Simulation summary

We ran LDA on r²SCAN+rVV10 geometries on a free-standing (101) film of 6 cation layers cut from tetragonal (P42/nmc) HfO2 (indexed on a 3.6 × 3.6 × 5.2 Å cell, bare, doped with 1 Mg for Hf and 1 O vacancy per 45 Å² cell, dopants in the second cation layer) (remark: the same calculation in r2SCAN+rVV10 missed its lab check; the doped film is only metastable; includes the doped film's leaving its phase with the dopants in the middle) and found that its segregation energy from the film's middle (negative if favorable) is 0.255 eV per Mg.